Simulation summary

Task: estimate the r2SCAN+D3(BJ) result for the AgCuAl (100) surface [No. 107] (film thickness 7.8 Å).
Answer: calculated Eg 0.00 eV

Q: What does mBEEF give for a (110) film of TaNbSi (about 9 Å thick ({112} on the underlying tetragonal axes))?
A: The calculated Eg is 0.00 eV.

Task: estimate the r²SCAN result for ZrPt8 [I4/mmm].
Answer: calculated Eg 0.00 eV

Q: What does HISS give for the Cd2SnSiP4 (100) surface [No. 82] (film thickness 5.8 Å)?
A: The calculated Eg is 1.64 eV.

Q: What does GGA-PBEsol give for the RuSn4 (110) surface [No. 68] (film thickness 10.9 Å)?
A: The calculated Eg is 0.00 eV.

Task: estimate the HSE result for Ta2NbGa2 [No. 127].
Answer: calculated Eg 0.00 eV

Task: estimate the r2SCAN+D4 result for Sr2Cu2SSeF2 [No. 99].
Answer: calculated Eg 1.82 eV

Task: estimate the HSE result for the SrCaSi (110) surface [No. 216] (film thickness 7.8 Å).
Answer: calculated Eg 0.39 eV

Task: estimate the DFT-LDA result for BiSbSe3 [No. 31].
Answer: calculated Eg 0.68 eV

Q: What does AM05 give for BaCaCu2Si2 [P-3m1]?
A: The calculated Eg is 0.00 eV.

Task: estimate the HSE12s result for the YSc2Al6 (10-10) surface [No. 191] (film thickness 6.7 Å).
Answer: calculated Eg 0.00 eV

Q: What does MGGAC give for Cs6K4AgAuBi4 [No. 12]?
A: The calculated Eg is 1.56 eV.